{"compound": "Ir(acac)(CO)2 adsorbed on Si-terminated IrSi(011) (axes b < a < c) precovered with 6.4 Cl per nm²", "system": "1.57 nm² cell, acac: acetylacetonate", "method": "rev-vdW-DF2", "remark": "the surface itself rearranges; the layer rearranges into a higher form than its reference, and a lower one may exist", "d(Ir_ads–Si_surf), shortest [Å]": 2.36, "shortest Ir_ads–Ir_surf distance [Å]": 2.72, "d(O_ads–Si_surf), shortest [Å]": 1.67, "d(C_ads–Ir_surf), shortest [Å]": 2.01, "longest intra-adsorbate C-C bond length [Å]": 1.50, "r_max(C–O), adsorbate-internal bonds [Å]": 1.32}
{"compound": "F loss from adsorbed RhF6 to give RhF5* and F* on the Al/Rh termination of RhAl(110) after preadsorption of 11.9 H atoms nm⁻²", "system": "A = 1.01 nm²", "method": "optB88-vdW//rev-vdW-DF2", "remark": "the same calculation in rev-vdW-DF2 missed its lab check on clean surfaces' barriers; only an estimate, as no saddle converged; a reactant or product has no intact minimum", "apparent activation barrier, referenced to the gas-phase reactant [eV]": -7.09}
{"compound": "gaseous RuOI⁺", "system": "singlet, cation of: iodooxoruthenium", "method": "B2GP-PLYP-D3(BJ)//ωB97X-D3(BJ)", "remark": "a ground state's spin is unsure", "quintet energy relative to the singlet without ZPE or thermal corrections [eV]": 0.16}
{"compound": "Rh", "space_group": "No. 225", "system": "shear displacement of 1/2[1-10] across the (110) slip plane", "method": "RPBE on r2SCAN geometries", "remark": "not checked against measurements", "γ_us (normal relaxation only) [mJ/m²]": 1004}
{"compound": "amorphous InGaZnO4", "system": "Ga atom (with a share of the trapped electrons; neighbours O at 1.93, 1.94 and 2.00 Å; nearest metal In at 2.63 Å; 1.86 Å from the defect) at an O vacancy (charge 0; the missing O was bonded to 1 In and 2 Ga; nearest metals Ga at 1.9 Å, In at 2.2 Å, Ga at 3.0 Å, In at 3.0 Å and Zn at 3.5 Å)", "method": "r2SCAN meta-GGA", "remark": "a learned potential made the glass; includes a lasting rearrangement of the glass", "number of s electrons gained within the atom's sphere on introducing the defect": 0.10}
{"compound": "SrRh2P2", "space_group": "No. 139", "system": "cell and coordinates from the r²SCAN meta-GGA", "method": "HSE06 + Boltzmann transport with a constant relaxation time", "remark": "the same calculation in r2SCAN missed its lab check on Hall coefficients for a constant mean free path; the mean Hall coefficient's sign depends on the scattering that is assumed", "normal Hall coefficient at 295 K (low field along a, negative for n-type conduction) [×10⁻¹⁰ m³/C]": 1.05, "normal Hall coefficient at 295 K in a weak magnetic field parallel to c (negative for n-type conduction) [×10⁻¹⁰ m³/C]": -0.600, "direction-averaged ordinary low-field Hall coefficient R_H at 295 K (negative for electrons) [×10⁻¹⁰ m³/C]": 0.497}
{"compound": "a-InGaZnO (In:Ga:Zn = 5:1:3)", "system": "In atom (bonded to 5 O; to 4 O without the defect; 2.91 Å from the defect) at interstitial H (charge +1; as a hydroxyl; nearest metals Zn at 2.6 Å, In at 2.8 Å, Zn at 2.8 Å, In at 2.9 Å and Ga at 3.0 Å)", "method": "HSE06 on r2SCAN geometries", "remark": "such values missed their lab check, which had only other elements; a learned potential made the glass; includes a lasting rearrangement of the glass; the sign means little, as η is near 1", "¹¹⁵In C_Q [MHz]": 184}
{"compound": "an isolated pair of neutral Al and Mn atoms", "system": "lowest electronic state found, spin-unrestricted", "method": "scalar-relativistic r2SCAN", "⟨S^2⟩ at 0.15 Å separation": 0.00, "⟨S^2⟩ at 0.2 Å separation": 0.00, "⟨S^2⟩ at 0.25 Å separation": 0.00, "⟨S^2⟩ at 0.3 Å separation": 0.00, "⟨S^2⟩ at 0.35 Å separation": 0.00, "⟨S^2⟩ at 0.4 Å separation": 0.00}
{"compound": "first intermediate in the aqueous cleavage of the Si-O bond of Si(OSiH3)2(OH)-OSiH3 (a cluster model of SiO2) by HF2⁻ with NH4⁺", "system": "3 further explicit waters, etchant at 1 mol/L, its parts already together, associative path; at this point: adduct", "method": "B3LYP-D4/C-PCM", "Si-O bond distance (bond to the leaving group) [Å]": 1.764, "new Si–F bond length [Å]": 1.746, "angle between the newly bound group and the leaving group at the reaction center [degrees]": 179}
{"compound": "a shorted capacitor of wurtzite Al0.67Sc0.33N (0001) between Ti-ended TiN(111) electrodes", "system": "8 cation planes thick, ordered alloy with zigzag chains of the rarer cation, rock-salt TiN strained to fit the film, single domain, with 1/3 N added for each outermost cation at its top interface, polarized away from the top interface", "method": "RPBE on r2SCAN+rVV10 geometries", "remark": "not checked against measurements; the electrode is strained by up to 5.6%; an interface reacted; includes any change in the interface's reconstruction", "energy relative to the stoichiometric interface (N2 reference at 0 K, uncorrected) [eV per N added]": -0.35}
{"compound": "charge-compensated Y/Sc co-doped polar orthorhombic Hf0.5Zr0.5O2 (Pca2_1) with Y on 3.12% and Sc on 3.12% of cation sites and vacancies on 1.56% of O sites", "system": "no applied stress, one SQS realization with cell contents Hf15Zr15YScO63", "method": "DFT-LDA", "mean strain-clamped static permittivity, electronic plus ionic": 22.6, "ε_11^S (static, a = long axis)": 19.8, "κ along b (static, fixed strain)": 24.2, "static dielectric constant parallel to the polarization axis c at constant strain": 23.7}
{"compound": "orthorhombic PbZrO3", "system": "Cd_{Pb}, site 4h, CN = 8 (O), ⟨d⟩ = 2.73 Å, elemental chemical-potential references", "method": "r2SCAN with HSE06 band edges", "remark": "not checked against measurements", "ΔH_f (E_F = E_VBM + E_g/2) [eV]": 0.60, "most stable charge state with the Fermi level at midgap [e]": 0.00}
{"compound": "monoclinic HfO2", "space_group": "P21/c", "system": "Zr on Hf's site, net spin 0 μB at charge 0 and 1 μB at charge -1", "method": "HISS", "remark": "such barriers missed their lab check, and real ones can be far lower", "classical electron-capture energy barrier from the crossing of the configuration-coordinate curves, initial charge 0 [eV]": 0.10}
{"compound": "4H-SiC", "system": "C_{i}, 4H polytype, charge +2, Cs symmetry, atom: the defect's C, with 1 C and 2 Si as neighbours", "method": "r2SCAN meta-GGA", "single-atom spring constant k_max along the stiffest direction with all other atoms clamped [eV/Å²]": 70.6, "on-site IFC (intermediate axis, other atoms fixed) [eV/Å²]": 18.7, "smallest eigenvalue of the on-site force-constant matrix with all other atoms held fixed [eV/Å²]": 7.94}
{"compound": "δ-AuSn", "space_group": "P63/mmc", "system": "r2SCAN structure", "method": "r2SCAN+SOC", "⟨v_F⟩ [×10⁵ m/s]": 11.9}
{"compound": "BN", "space_group": "No. 216", "system": "APB on (112), average of two inequivalent boundaries", "method": "LDA on r2SCAN geometries", "remark": "not checked against measurements; the two boundaries charge each other, so it depends on their spacing", "planar fault energy [mJ/m²]": 7616}
{"compound": "gaseous WO(OH)2", "system": "name: dihydroxooxotungsten", "method": "ωB97M-V//ωB97X-D3(BJ)", "remark": "not checked against measurements; spin-contaminated", "vertical detachment energy of the anion [eV]": 1.49}
{"compound": "aqueous-phase Si–N bond rupture by the F⁻ ion at a corner Si(NH2)-NH linkage (silicon nitride modelled as a Si4(NH)6 cage with H on its other corners)", "system": "with 3 extra explicit water molecules and 1 M etchant, via an associative route", "method": "B3LYP-D4/C-PCM", "remark": "this method missed its lab check; ωB97M-V's Si-N barriers are far below those from measured etch rates", "Gibbs free energy rise ΔG (25 °C, between the two barrier-defining points of ωB97M-V) [kJ mol⁻¹]": 52.7}
{"compound": "(10-16) symmetric tilt grain boundary about the [1-210] axis in hcp Re", "method": "PBEsol+SOC + Landauer transport", "remark": "the same calculation in r2SCAN missed its lab check; may depend on the cell's size; the boundary changed form in its last relaxation", "resistance–area product (RA) [fΩ m²]": 1.59, "mean reflection coefficient for electrons [%]": 62.3, "specific Landauer conductance (per unit area) [×10¹⁵ S/m²]": 0.3909}
{"compound": "amorphous ternary oxide containing indium and zinc in a mole ratio of 1 to 2", "system": "In atom (with a share of the trapped electrons; neighbours O at 2.16, 2.16 and 2.28 Å; nearest metal Zn at 2.73 Å; 3.01 Å from the defect) at interstitial H (charge -1; as a hydroxyl; nearest metals In at 2.6 Å, Zn at 2.7 Å, In at 2.8 Å, Zn at 2.8 Å and Zn at 2.9 Å)", "method": "HSE06 on r2SCAN geometries", "remark": "such values missed their lab check, which had only other elements; a learned potential made the glass; metals trap two of the electrons, and in HSE06 such forms are almost never as stable as charge +1; includes a lasting rearrangement of the glass; the sign means little, as η is near 1", "¹¹⁵In C_Q [MHz]": 316, "quadrupole asymmetry parameter η": 0.90}
{"compound": "loss of I⁺ from gas-phase ZrI4⁺ leaving neutral ZrI3", "method": "ωB97M-V//ωB97X-D3(BJ)", "remark": "not checked against measurements; includes a large, rough spin-orbit shift", "energy of dissociation at 0 K [eV]": 4.23}
{"compound": "Heusler Cu2ScAl", "method": "r2SCAN+SOC", "remark": "not checked against measurements", "total Fermi surface area, summed over both spins [Å⁻²]": 24.6, "⟨v_F⟩ [×10⁵ m/s]": 6.71, "DOS at E_F [states/(eV atom)]": 0.365}
{"compound": "dissociation of Ni(CO)4* into Ni(CO)3* and CO* on the Ni/Si-terminated NiSi(111) surface precovered with 5.2 Si atoms per nm²", "system": "A = 1.16 nm²", "method": "RPBE//rev-vdW-DF2", "remark": "the barrier may be far too high, as the top wasn't joined to the reactant; no saddle, as the path falls straight to the products; the top lies below the separated reactants or products", "maximum of the proposed path's energy profile (separately adsorbed products set to zero) [eV]": 0.84, "apparent barrier along the proposed path, referenced to the gas-phase reactant [eV]": 0.64}
{"compound": "bare Mo(110) versus amorphous TiO2 with 4.1 OH per nm²", "system": "initial uptake of MoO2Br2 with no inhibitor, precursor at 10 Pa", "method": "transition-state theory on optB88-vdW//r2SCAN+rVV10 (no better than guessing on published processes)", "remark": "r2SCAN+rVV10 missed its lab check on sticking probabilities; first steps on ideal surfaces, not a film's selectivity; one patch of a glass that a learned potential made; this approach missed its lab check on selectivity; uptake on Mo(110) may be too high; uptake on TiO2 may be too high", "lg of the substrate-to-substrate uptake rate ratio, Mo(110) divided by TiO2, T = 250 °C": 0.0, "lg of the substrate-to-substrate uptake rate ratio, Mo(110) divided by TiO2, T = 400 °C": 0.1, "lg of the substrate-to-substrate uptake rate ratio, Mo(110) divided by TiO2, T = 550 °C": 0.6}
{"compound": "rutile TiO2", "space_group": "P42/mnm", "system": "interstitial W", "method": "r2SCAN with HSE06 band edges", "remark": "a lower state may be missing; the guest may have taken a host atom's site; such peaks were too low in GaN", "luminescence band maximum for radiative capture of a hole by the defect with charge +4 [eV]": 1.78}
{"compound": "gas-phase reaction MnCp(C2Me2)(CO)2 → MnCp(CO)2 + butyne", "system": "C2Me2: 2-butyne, butyne: 2-butyne", "method": "PBE0-D3(BJ)", "d(Mn-C) to the leaving ligand in the reactant [Å]": 2.107, "total Wiberg-Mayer bond index to the leaving ligand": 0.79, "Bader fragment charge of the leaving ligand before dissociation [e]": -0.13, "ΔE_elec for dissociation into unrelaxed fragments [kJ mol⁻¹]": 214}
{"compound": "gas-phase ion-pair dissociation e⁻ + GeHF2 → GeHF⁺ + F⁻ + e⁻", "method": "r2SCAN-D4//ωB97X-D3(BJ)", "remark": "not checked against measurements", "thermodynamic threshold energy at 0 K [eV]": 10.37}
{"compound": "a-InGaZnO (In:Ga:Zn = 1:3:2)", "system": "O atom (bonded to 2 In and 1 Zn; 2.85 Å from the defect) at an O vacancy holding two H (charge +2; as one H on metal and a hydroxyl; the missing O was bonded to 2 Ga and 1 Zn; nearest metals Ga at 1.9 Å, Ga at 2.0 Å, Zn at 2.9 Å, Ga at 3.3 Å and Ga at 3.3 Å)", "method": "r2SCAN meta-GGA", "remark": "not checked against measurements; a learned potential made the glass; without the cell's charged background, about 0.2 eV higher per unit of positive charge; with the core hole its sign may differ", "initial-state O 1s core-level shift (CLS) from the mean O binding energy in the defect-free film [eV]": 0.23, "O 1s binding energy shift without final-state effects, relative to the same atom in the absence of the defect [eV]": 0.53}
{"compound": "AlP", "space_group": "No. 216", "system": "shear displacement of 1/2[1-10] across the (110) slip plane", "method": "r2SCAN meta-GGA", "remark": "not checked against measurements", "γ_us (normal relaxation only) [mJ/m²]": 1791, "u_max/u_slip on the γ-line, with relaxation only perpendicular to the slip plane": 0.5, "peak restoring shear stress from the GSFE curve, normal-only relaxation [GPa]": 15.33}
{"compound": "interstitial H in amorphous In-Ga-Zn oxide (In:Ga:Zn = 4:2:3)", "system": "Fermi level at the conduction band minimum, against ½H2", "method": "HISS", "remark": "a learned potential made the glass; the activation energy is too high, to judge by measurements", "standard deviation among samples of the sum E_f(most stable site) + long-range E_m, charge +1 [eV]": 0.12}
{"compound": "Si", "system": "Sn_{Si}-v_{Si} complex, charge 0, spin 1, about D3d symmetry, nucleus: Si with 4 Si at 2.36 to 2.39 Å, 3.92 Å from the atom with the most spin, mean of 6 alike", "method": "PBEsol on HSE06 geometries", "remark": "the ground state is unsure", "net unpaired spin inside the atomic Voronoi polyhedron [electrons]": 0.012}
{"compound": "isolated Co adatom on Cu(111) with 25% Al in the top layer", "method": "r2SCAN+rVV10", "remark": "the added element's arrangement is assumed", "d(ad–Cu), shortest, most stable site [Å]": 2.36, "adatom height at the lowest-energy site, relative to the outermost atom of the clean surface [Å]": 1.68, "Bader charge at the preferred adsorption site [e]": 0.21, "absolute Hirshfeld spin moment of the adatom at its most stable site [μ_B]": 2.10}